First-principles data

We ran SevenNet-0 (machine-learned potential) on cubic zirconium silicate (ZrSiO4) [F-43m, #216] (under biaxial strain of -0.5% in the (110) plane) and found that its frequency of the lowest Γ-point optical mode (negative values denote imaginary frequencies) is 30.59 cm-1.
When orthorhombic ordered W0.5Mo0.5 [Cmmm, #65] (under biaxial strain of +2% in the (010) plane) is calculated with GGA-PBE, the frequency of the lowest Γ-point optical mode (negative values denote imaginary frequencies) is 120.6 cm-1.
When a two-dimensional crystal of zirconium ditelluride (ZrTe2) (+1% uniaxial strain along the shortest lattice vector, other dimensions fixed) is calculated with CHGNet 0.3.0 (machine-learned potential), the frequency of the lowest Γ-point optical mode (negative values denote imaginary frequencies) is 68.22 cm-1.
When orthorhombic PZO (PbZrO3) [Amm2, #38] (at 1.5 gigapascals) is calculated with GGA-PBEsol, the frequency of the lowest Γ-point optical mode (negative values denote imaginary frequencies) is -70.67 cm-1.
We ran GGA-PBE on rhombohedral zinc germanium nitride (ZnGeN2) [R3m, #160] (+2.25% shear, axes [11-20] and [1-100]) and found that its frequency of the lowest Γ-point optical mode (negative values denote imaginary frequencies) is 120.4 cm-1.
We ran PET-MAD-S 1.6 (machine-learned potential) on ScInN2 [Pmmn] and found that its frequency of the lowest Γ-point optical mode (negative values denote imaginary frequencies) is 120.5 cm-1.
When rhombohedral Sb7As [R3m, #160] is calculated with GGA-PBE, the frequency of the lowest Γ-point optical mode (negative values denote imaginary frequencies) is 44.31 cm-1.
When cubic ordered GaSb0.75P0.25 [P-43m, #215] is calculated with r²SCAN, the frequency of the lowest Γ-point optical mode (negative values denote imaginary frequencies) is 63.46 cm-1.